When La2SnSe5 (phase not stated) is measured, the optical gap is 1.65 eV. At the r²SCAN+rVV10 level, La2SnSe5 (space group Pbam) shows a computed fundamental gap including spin–orbit effects of 0.00 eV. According to r²SCAN, In<sub>5</sub>Ga<sub>4</sub>Sn<sub>2</sub> (space group C2/m) has a computed fundamental gap including spin–orbit effects of 0.00 eV. At the r²SCAN+rVV10 level, EuLu2Po4 (space group P2/m) shows a computed fundamental gap including spin–orbit effects of 0.00 eV. According to r²SCAN, Ca<sub>2</sub>PdAuAl<sub>4</sub> (space group Amm2) has a computed fundamental gap including spin–orbit effects of 0.00 eV. According to r²SCAN, CaIrGa<sub>3</sub>Al (space group Pmma) has a computed fundamental gap including spin–orbit effects of 0.00 eV. At the r²SCAN level, HfMnGe<sub>2</sub> (space group Pbam) shows a computed fundamental gap including spin–orbit effects of 0.00 eV. According to r²SCAN, Hf2SnC (space group R3m) has a computed fundamental gap including spin–orbit effects of 0.00 eV. According to HSE, La6Ge2Te3Se (space group C2/m) has a computed fundamental gap including spin–orbit effects of 0.00 eV. According to r²SCAN, Mg<sub>3</sub>PtGa<sub>3</sub>Ge<sub>2</sub> (space group P-62m) has a computed fundamental gap including spin–orbit effects of 0.00 eV. According to r²SCAN, SrAu<sub>2</sub>Sb (space group Cmcm) has a computed fundamental gap including spin–orbit effects of 0.00 eV. At the r²SCAN level, LaIr<sub>2</sub>Al<sub>2</sub> (space group P4/nmm) shows a computed fundamental gap including spin–orbit effects of 0.00 eV. At the r²SCAN level, In<sub>3</sub>GaSn<sub>3</sub> (space group P-1) shows a computed fundamental gap including spin–orbit effects of 0.00 eV. At the r²SCAN level, V<sub>3</sub>W<sub>4</sub>Cr (space group P4/mmm) shows a computed fundamental gap including spin–orbit effects of 0.00 eV. At the r²SCAN+rVV10 level, Au<sub>3</sub>HfTe<sub>4</sub> (space group P-43m) shows a computed fundamental gap including spin–orbit effects of 0.00 eV. According to r²SCAN+rVV10, Hg2SeS (space group P-4m2) has a computed fundamental gap including spin–orbit effects of 0.00 eV. At the r²SCAN level, VNi<sub>14</sub>Sn (space group P4/mmm) shows a computed fundamental gap including spin–orbit effects of 0.00 eV. At the r²SCAN level, TiNi<sub>14</sub>Sn (space group P4/mmm) shows a computed fundamental gap including spin–orbit effects of 0.00 eV. According to HSE, CuSnGeTe<sub>3</sub> (space group P2<sub>1</sub>/m) has a computed fundamental gap including spin–orbit effects of 0.00 eV. According to HSE, PtInBi (space group F-43m) has a computed fundamental gap including spin–orbit effects of 0.00 eV. According to r²SCAN, CoPt9Zn2 (space group P4/mmm) has a computed fundamental gap including spin–orbit effects of 0.00 eV. At the r²SCAN level, Mg<sub>4</sub>RhPtGe<sub>2</sub> (space group P-6m2) shows a computed fundamental gap including spin–orbit effects of 0.00 eV. At the HSE level, Bi<sub>3</sub>SbAs<sub>4</sub> (space group Pm-3m) shows a computed fundamental gap including spin–orbit effects of 0.00 eV. At the r²SCAN level, Hf<sub>3</sub>Pt<sub>3</sub>Zn<sub>2</sub> (space group P6<sub>3</sub>/mcm) shows a computed fundamental gap including spin–orbit effects of 0.00 eV. According to r²SCAN, La2FePt3Si4 (space group P-4m2) has a computed fundamental gap including spin–orbit effects of 0.00 eV.